Computed values

With optB88-vdW//r2SCAN+rVV10, we obtain for HfCl4 adsorbed on a full inhibitor layer of butanal (bound by butanal → C4H7O* + ½ H2; 3.8 per nm²) on Ru (0001), bare (1.57 nm² surface unit cell) (remark: not checked against measurements; it binds more strongly between the inhibitors) an energy of molecular adsorption, with negative values meaning bound of -0.60 eV. With optB88-vdW//r2SCAN+rVV10, we obtain for MoCl5 adsorbed on a full inhibitor layer of 1-hexyne (bound by BuCCH → C6H9* + ½ H2; 5.4 per nm²), less one molecule per cell, on W (110), bare (1.48 nm² surface unit cell) (remark: not checked against measurements; the adsorbed precursor is ionized, so this holds only at about one per cell) an energy of molecular adsorption, with negative values meaning bound of -1.31 eV. With optB88-vdW//r2SCAN+rVV10, we obtain for tetrakis(dimethylamido)zirconium adsorbed on a full inhibitor layer of acetic acid (bound by AcOH → C2H3O2* + ½ H2; 5.6 per nm²) on clean (100)-oriented TiN surface (1.78 nm² surface unit cell) (remark: not checked against measurements; its electronic state is in doubt) an energy of molecular adsorption, with negative values meaning bound of -0.68 eV. Calculations on tetraisopropoxohafnium adsorbed on a full inhibitor layer of acetylacetone (enol) (bound by Hacac + NH2* → C5H7O2* + NH3; 3.4 per nm²) on amorphous Si3N4 with surface densities of 4.3 NH2 and 4.3 NH per nm² (1.16 nm² surface unit cell) with HSE06-D3(BJ)//r2SCAN+rVV10 (remark: not checked against measurements; crowded by its periodic images; one patch of a glass that a learned potential made; the slab has a lower form) yield an energy of molecular adsorption, with negative values meaning bound of -1.29 eV. With rev-vdW-DF2//r2SCAN+rVV10, we obtain for tetrakis(ethylmethylamido)hafnium adsorbed on a full inhibitor layer of bis(dimethylamino)dimethylsilane (bound by SiMe2(NMe2)2 + H* → SiC4H12N* + C2H7N; 2.1 per nm²), less one molecule per cell, on a-SiO2 with a surface OH coverage of 4.1 per nm² (1.45 nm² surface unit cell) (remark: not checked against measurements; one patch of a glass that a learned potential made; the reference layer relaxed to a lower form; the slab has a lower form) an energy of molecular adsorption, with negative values meaning bound of -0.85 eV. With r2SCAN+rVV10, we obtain for MoOCl4 adsorbed on a full inhibitor layer of acetic acid (bound by AcOH + OH* → C2H3O2* + H2O; 5.4 per nm²) on amorphous Al2O3 with 7.2 OH per nm² (1.11 nm² cell) (remark: not checked against measurements; one patch of a glass that a learned potential made; the reference layer relaxed to a lower form; the slab has a lower form) an energy of molecular adsorption, with negative values meaning bound of -1.02 eV. Calculations on tetrakis(dimethylamido)hafnium adsorbed on a full inhibitor layer of butanethiol (bound by BuSH + OH* → C4H9S* + H2O; 3.3 per nm²) on a-HfO2 with a surface OH coverage of 6.7 per nm² (1.19 nm² surface unit cell) with rev-vdW-DF2//r2SCAN+rVV10 (remark: not checked against measurements; one patch of a glass that a learned potential made) yield an energy of molecular adsorption, with negative values meaning bound of -0.77 eV. With HSE06-D3(BJ)//r2SCAN+rVV10, we obtain for PH3 adsorbed on buckled-dimer p(2×2) phase of the clean (100) face of germanium (1.28 nm² surface unit cell) (remark: not checked against measurements) an energy of molecular adsorption, with negative values meaning bound of -1.13 eV. With r2SCAN+rVV10, we obtain for H2 adsorbed on a full inhibitor layer of 3-hexyne (bound by hexyne + H* → C6H11*; 2.8 per nm²) on Cu2O(100) surface bearing 5.6 bridging OH groups per nm², representing the native oxide of copper (1.43 nm² surface unit cell) (remark: this method missed its lab check on layers' densities and losses) an energy of molecular adsorption, with negative values meaning bound of -0.05 eV. With rev-vdW-DF2//r2SCAN+rVV10, we obtain for MoO2Br2 adsorbed on a full inhibitor layer of aniline (bound by aniline → C6H6N* + ½ H2; 2.6 per nm²), less one molecule per cell, on Mo (110), bare (1.54 nm² surface unit cell) (remark: not checked against measurements; its electronic state is in doubt) an energy of molecular adsorption, with negative values meaning bound of -5.11 eV. With optB88-vdW//r2SCAN+rVV10, we obtain for MoCl5 adsorbed on a full inhibitor layer of butanethiol (bound by BuSH + OH* → C4H9S* + H2O; 5.7 per nm²) on model of the native oxide film on cobalt, wurtzite CoO(0001) with bridging OH at a surface density of 5.7 nm⁻² (1.40 nm² surface unit cell) (remark: not checked against measurements; this method nearly closes the oxide's gap) an energy of molecular adsorption, with negative values meaning bound of -0.90 eV. Calculations on pyridine adsorbed on hydroxylated ZrO2(-111) in the monoclinic phase, with 4.5 bridging OH/nm² (1.33 nm² surface unit cell) with HSE06-D3(BJ)//r2SCAN+rVV10 (remark: not checked against measurements; includes a rearrangement of the surface) yield an energy of molecular adsorption, with negative values meaning bound of -1.36 eV. Calculations on (cyclopentadienyl)tris(dimethylamido)hafnium adsorbed on a full inhibitor layer of 1-hexyne (bound by BuCCH → C6H9* + ½ H2; 6.1 per nm²) on Cu (111), bare (1.48 nm² surface unit cell) with rev-vdW-DF2//r2SCAN+rVV10 (remark: not checked against measurements) yield an energy of molecular adsorption, with negative values meaning bound of -0.42 eV. Calculations on MoCl5 adsorbed on a full inhibitor layer of aniline (bound by aniline → C6H6N* + ½ H2; 3.4 per nm²) on bare WC(0001), ending in W (0.88 nm² surface unit cell) with rev-vdW-DF2//r2SCAN+rVV10 (remark: not checked against measurements; the adsorbed precursor is ionized, so this holds only at about one per cell) yield an energy of molecular adsorption, with negative values meaning bound of -2.03 eV. Calculations on bis(ethylcyclopentadienyl)ruthenium adsorbed on a full inhibitor layer of ethanol (bound by EtOH + OH* → C2H5O* + H2O; 4.1 per nm²) on amorphous TiO2 with 4.1 OH per nm² (1.46 nm² cell) with r2SCAN+rVV10 (remark: not checked against measurements; one patch of a glass that a learned potential made) yield an energy of molecular adsorption, with negative values meaning bound of -0.75 eV. With HSE06-D3(BJ)//r2SCAN+rVV10, we obtain for MoOCl4 adsorbed on amorphous MoO3 with 4.1 OH/nm² (model of the native oxide on Mo) (1.46 nm² surface unit cell) (remark: not checked against measurements; one patch of a glass that a learned potential made) an energy of molecular adsorption, with negative values meaning bound of -0.98 eV. With ωB97M-V//r2SCAN+rVV10, we obtain for dichlorobis(cyclopentadienyl)hafnium adsorbed on a-Ta2O5 with a surface OH coverage of 4.7 per nm² (1.27 nm² surface unit cell) (remark: not checked against measurements; one patch of a glass that a learned potential made; the slab has a lower form) an energy of molecular adsorption, with negative values meaning bound of -1.60 eV.